Computed values

At the RPBE level, lattice diffusion of As in fcc Rh (remark: the same calculation in r2SCAN missed its lab check) shows an activation energy including any defect formation of 2.55 eV.
At the HISS level, near-interfacial O_i defect in an a-HfO2/a-Al2O3 stack (0.9 Å into the amorphous HfO2 from interface 1, bonded to 1 Hf + 1 O at charge +2, bonded to 2 Al + 1 Hf at charge -2) (remark: one site in one model; shallow levels aren't counted; includes a wider rearrangement of the stack; its depth differs with its charge) shows a stable charge with the Fermi level at the VBM of amorphous HfO2 of 2 e and a stable charge with the Fermi level at the CBM of amorphous HfO2 of -2 e.
According to BEEF-vdW on rev-vdW-DF2 geometries, an ordered monolayer of the phosphonic acid C12H27O3P (R-PO(OH)2 → RPO3* + H2, R = dodecyl) on pristine Ag(111) (remark: not checked against measurements; a small difference, which magnifies errors) has a reaction energy per added molecule (on going from 3.47 to 3.97 per nm², negative if favourable) of 3.1 eV and a reaction energy per added molecule (on going from 3.97 to 4.63 per nm², negative if favourable) of 1.5 eV.
According to DFT (r2SCAN), the Pt_Si-As_Si complex in elemental silicon (total spin moment of 0 μB in the +1 charge state and 1 μB in the 0 charge state) has a mass-weighted displacement ΔQ between the charge states (+1/0) of 1.50 amu^½ Å and a largest displacement of an atom between the charge states (+1/0) of 0.10 Å.
At the DFT (r2SCAN) level, Na migration by the interstitial mechanism in TaB2 (P6/mmm) shows a Bader charge of Na (at the transition state) of 0.68 e, a magnetic moment of Na (at the transition state) of 0 μB, a relaxation volume (at the transition state) of 20.6 Å³, a shortest Na-B distance (at the transition state) of 1.94 Å and a shortest Na-Ta distance (at the transition state) of 2.13 Å.
According to r2SCAN+rVV10//rev-vdW-DF2, CH3CHCHC(CH3)O adsorbed on Al/Cu-terminated η2-CuAl(001) (axes b < c < a) (remark: the same calculation in rev-vdW-DF2 missed its lab check) has an adsorption energy (negative if bound) of -2.99 eV and a formation energy (against CH4(g), H2O(g) and H2(g)) of 3.09 eV.
According to rev-vdW-DF2, SiH2Cl2 adsorbed on Ru/Si-terminated CsCl-type RuSi(110) precovered with 2.1 tmm per nm² (0.97 nm² cell, tmm: trimethylenemethane) (remark: the surface itself rearranges; the layer rearranges into a higher form than its reference, and a lower one may exist; an adsorbed state may be short-lived; it may split as it lands) has a shortest bond from adsorbate Si to surface Ru of 2.38 Å, a shortest bond from adsorbate H to surface Ru of 1.68 Å, a longest Cl-Si bond length within the adsorbate of 2.11 Å and a longest Si-H bond length within the adsorbate of 1.76 Å.
According to r2SCAN+rVV10 on rev-vdW-DF2 geometries, individual Sr atom on a free-standing 1H-TaS2 membrane with a single-atom Ta vacancy (remark: this method missed its lab check; noisy, as this method makes the sheet falsely magnetic) has an energy relative to an adatom on the pristine sheet (at the transition state for passing through) of -0.01 eV.
At the r2SCAN on HSE06 geometries level, a vanadium-on-Zr substitution in monoclinic zirconium(IV) oxide (charge 0, spin 1/2, about C1 symmetry, nucleus: Zr with 7 O at 2.07 to 2.28 Å, 3.31 Å from the atom with the most spin) (remark: hardly checked against measurements for such a metal; the isotropic part lacks core polarization; in a test radical the isotropic part was over 25% off the all-electron value) shows an axial ⁹¹Zr hyperfine coupling b (A∥ = a + 2b) of -0.75 MHz.
At the ωB97M-V/C-PCM//B3LYP-D4 level, the aqueous AlCl2(H2O)-AsH2 + H3PO4 reaction (Al–As cleavage, AlAs cluster model) (alternative path (not the lowest found) with the incoming ligand adding to the metal first, 3 extra explicit waters, 1 M etchant) (remark: this method missed its lab check; the metal has fewer neighbors than in many solids, so may react far more easily than its film; the metal may hold too few waters; ωB97M-V's barriers on metals are below measured ones) shows a Gibbs energy barrier at 25 °C (largest rise from the reactants or any minimum reached first) of 80.2 kJ/mol.
At the optB86b-vdW on r2SCAN geometries level, Cd diffusion via vacancies in hexagonal titanium diboride (P6/mmm) (substitutional on the Ti site, paired with V_Ti) (remark: not checked against measurements; may not be converged with the cell's size) shows a solute-vacancy binding energy (positive if they attract) of 0.09 eV.
According to transition-state theory with Eckart tunneling on r2SCAN-D4//ωB97X-D3(BJ), the gas-phase oxidative addition Pt(CH3)2(CO) + N2H4 → Pt(CH3)2(NH2)2(CO) (remark: the same calculation in ωB97M-V missed its lab check on rates; spin-contaminated; may be far slower at low pressure) has a log10 of the rate constant in cm³ molecule⁻¹ s⁻¹ (100 °C, high-pressure limit) of -28.8, a log10 of the rate constant in cm³ molecule⁻¹ s⁻¹ (200 °C, high-pressure limit) of -25.8, a log10 of the rate constant in cm³ molecule⁻¹ s⁻¹ (300 °C, high-pressure limit) of -23.8 and a log10 of the rate constant in cm³ molecule⁻¹ s⁻¹ (400 °C, high-pressure limit) of -22.3.